Simulation summary

ScMnGe [P4/nmm] | HSE06 hybrid DFT | magnetization M 1.24 Bohr magnetons per atom
AgMnO2 (100) [C2/m], film thickness 10.7 Å | GGA-PBEsol (remark: not the ground state) | magnetization M 1.00 Bohr magnetons per atom